DFT results

## FeCoB2 in Amm2, +2% uniaxial strain along [100], other dimensions held
DFT (PBE) results
average nearest-neighbor distance: 1.979 Å
shortest bond length from B to its first coordination sphere: 1.858 Å
maximum first-shell bond length around boron: 1.858 Å

## rhombohedral InGaScAlO6 in R3, No. 146, +1.5% [0001] uniaxial strain
DFT (PBE) results
average transverse strain: -0.342 %

## InAl2GaPAs3 in Pm, +0.5% biaxial strain in the (001) plane
HSE06@PBE results
computed direct band gap: 1.813 eV

## tetragonal YInV2O8 in I-4, No. 82
RPBE results
remark: doubtful: it includes the strain energy of another functional's geometry
ΔH_f: -2.30 eV atom⁻¹

## tetragonal Mn3CuAs2 in P4mm, No. 99, +3.6% [110] uniaxial strain
DFT-LDA results
density of electronic states g(E) within roughly 0.2 eV on either side of the Fermi level: 0.667 states/eV per atom
spin polarisation near the Fermi level: -34.24 %
maximum atom-resolved spin moment: 3.447 μB

## monoclinic Na4RuIrO6 in C2, No. 5
MACE-MPA-0 (machine-learned potential) results
lowest zone-center optical phonon frequency (negative if imaginary): 101.6 cm-1

## Ta2O5 in Cmmm
revPBE results
remark: without LO-TO splitting
highest phonon wavenumber at q = 0 (without LO–TO splitting): 813 cm-1

## orthorhombic NbVN2 in Pmm2, No. 25
WC results
ΔH_f: -1.27 eV atom⁻¹

## tetragonal TaCu in P4/nmm, No. 129
PET-MAD-S 1.6 (machine-learned potential) results
mean atomic volume: 15.0 Å3/atom

## orthorhombic NiSi in Pmmn, No. 59
WC results
density of electronic states g(E) within roughly 0.2 eV on either side of the Fermi level: 0.275 states/eV per atom
mean Fermi speed: 5.895 10⁵ m/s

## tetragonal Sr2HfRuO6 in P4/mmm, No. 123
SevenNet-l3i5 (machine-learned potential) results
lowest zone-center optical phonon frequency (negative if imaginary): -122.3 cm-1

## ZrTiSe4 in P-4m2
DFT-LDA results
mass per unit volume: 5.880 g cm⁻³
average nearest-neighbor distance: 2.593 Å
cell parameter a: 4.462 Å
cell parameter along the c axis: 6.455 Å
average nearest-neighbor distance at the 2-coordinate Se site: 2.593 Å

## tetragonal ordered NaMnAs0.5P0.5 in P4mm, No. 99
DFT (PBE) results
remark: not the ground state
mean atomic volume: 17.5 Å3/atom

## trigonal ordered InSe0.625S0.375 in P3m1, No. 156
BLYP+D3 results
harmonic mean of the directional hole effective masses: 0.147 m0

## CoTiNi2Ge4 in Pm, +2% biaxial strain in the (100) plane
DFT (PBE) results
mean atomic volume: 15.0 Å3/atom

## trigonal PdAu3Sn in P3m1, No. 156, -1.5% isotropic strain within the (0001) plane
r2SCAN meta-GGA results
density of electronic states g(E) within roughly 0.2 eV on either side of the Fermi level: 0.410 states/eV per atom
mean in-plane stress (negative in compression): -1.981 GPa

## rock-salt HfC
MS2 results
mean atomic volume: 12.3 Å3/atom

## PdRuSi in P-62m, +2% biaxial strain in the (0001) plane, other dimensions held
DFT (PBEsol) results
remark: doubtful
strain energy per atom: 16.11 meV per atom

## MoZrTaS6, nanosheet, fixed MoZrTaSe6 cell
r2SCAN meta-GGA results
electron affinity: 5.58 eV

## tetragonal CrN in I4/mmm, No. 139, -2.4% isotropic strain within the (001) plane
r2SCAN meta-GGA results
density of electronic states g(E) within roughly 0.4 eV on either side of the Fermi level: 0.225 states/eV per atom
maximum atom-resolved spin moment: 2.453 μB
observed: unstrained CrN (phase not stated): ordered moment 2.36 μB (for Cr, 4.2 K, low-temperature distorted phase, neutron diffraction)

## TaPb2CGe2 in P3m1, at 1.5 GPa
DFT (PBE) results
relative volume variation: -2.854 %

## trigonal ordered Ge0.9375Si0.0625 in P3m1, No. 156, (0001)-plane biaxial strain: +2.4%, cell clamped out of plane
DFT (PBE) results
remark: doubtful
strain energy per atom: 12.44 meV per atom

## fcc Pd
r²SCAN+rVV10 results
density of electronic states g(E) within roughly 0.2 eV on either side of the Fermi level: 2.052 states/eV per atom
mean Fermi speed: 2.926 10⁵ m/s
modulus of rigidity (Hill average): 44.36 GPa
aggregate Young's modulus Y (VRH): 123.8 GPa
elastic tensor component C11: 228.8 GPa
elastic tensor component C12: 179.6 GPa
observed: shear modulus 46.15 GPa (cubic, 298 K), Young's modulus 123 GPa (polycrystal, conventional grain size), C11 227 GPa (cubic, single crystal, 298 K, adiabatic), C12 176.04 GPa (fcc, single crystal, 300 K, adiabatic)

## monoclinic LaGdCu2O4 in C2/m, No. 12
SevenNet-0 (machine-learned potential) results
K_0: 105 GPa

## cubic ordered Si0.625Ge0.375 in P-43m, No. 215
Tersoff (force field) results
mean atomic volume: 21.0 Å3/atom

## Fe4Pd in I4/mmm
PET-OMat-S (machine-learned potential) results
mean atomic volume: 12.6 Å3/atom

## hexagonal ordered Si0.5Sn0.5 in P63mc, No. 186
DFT (PBEsol) results
mass per unit volume: 4.538 g cm⁻³
average nearest-neighbor distance: 2.590 Å
cell parameter a: 4.222 Å
cell parameter along the c axis: 6.960 Å
min. NN distance for Sn: 2.590 Å

## CdBi2S4, nanosheet
r2SCAN meta-GGA results
computed direct band gap: 1.900 eV

## rhombohedral Y2HgP2Br2 in R3m, No. 160
PET-OMat-S (machine-learned potential) results
ΔH_f: -1.13 eV atom⁻¹

## orthorhombic TiFeH2 in Cmmm, No. 65
DFT-LDA results
remark: doubtful
density of electronic states g(E) within roughly 0.2 eV on either side of the Fermi level: 0.706 states/eV per atom

## rhombohedral ordered Cd0.5Zn0.5Se0.5Te0.5 in R3m, No. 160, -1.6% isotropic strain within the (0001) plane
HSE06@PBE results
computed E_g: 1.37 eV

## hexagonal Li6PBi in P-6m2, No. 187, +1.5% isotropic strain within the (0001) plane
DFT (PBE) results
lowest zone-center optical phonon frequency (negative if imaginary): 75.67 cm-1